First-principles data

[DFT-PBEsol] Cd₃SSeTe in P3m1, -2% (112̄0) biaxial strain: V/N = 28 Å^3/atom
[DFT-PBEsol] AlInCs₂H₆ in Fm3̄m (remark: doubtful: the gap is so narrow that the bands may be inverted): hole effective mass (harmonic mean over directions) = 0.232 m0